DFT (r2SCAN) run on Mn₄P₆ON₁₂ (I4̄3m, cubic) finished: Mn-projected mean phonon frequency = 184 1/cm, P-projected mean phonon frequency = 587 1/cm, O-projected mean phonon frequency = 375 1/cm, N-projected mean phonon frequency = 665 1/cm